DFT results

crystal  symmetry  system  method  remark  result
Sc5Pt4Ga  P4/mmm  Hg substitutional on Ga, 1 in every 4 substituted  N12  -  density of states within about 0.4 eV of the Fermi level 0.675 states/eV per atom
Zr2Ru3NiSiGe2  Pm  -  PET-OMat-S (machine-learned potential)  -  volume 15.6 Å³ per atom
RuOsTe4  P2/m  neutral Ru-site vacancy, simulation box of 24 atoms  r2SCAN+rVV10  -  calculated gap between filled and empty levels 0.000 eV
Ca2Pd  P-62m  (10-10) surface, 13.6 Å thick layer  r2SCAN+SOC  doubtful: it includes the strain energy of another functional's geometry  surface energy 0.51 J/m²
HfTi5N6  P4/mmm  neutral antisite Ti on the Hf sublattice, simulation box of 48 atoms  GGA-PBEsol  -  density of states within about 0.4 eV of the Fermi level 0.414 states/eV per atom
La5YIn6  C2/m  neutral In-site vacancy (next to 6 In, 7 La and 1 Y), simulation box of 24 atoms  HSE12s  -  density of states within about 0.4 eV of the Fermi level 0.611 states/eV per atom
Ti2WNi  P4/mmm  (110) surface, 10.9 Å film  r2SCAN+rVV10  -  surface energy 2.72 J/m²
CaIn2Ge2  P-3m1  La substitutional on Ca, 1 in every 6 substituted  r²SCAN  -  lattice constant a 4.473 Å; lattice constant c 7.287 Å; mean distance from the doped site to its 6 nearest neighbours 3.132 Å; change in volume per atom 0.713 %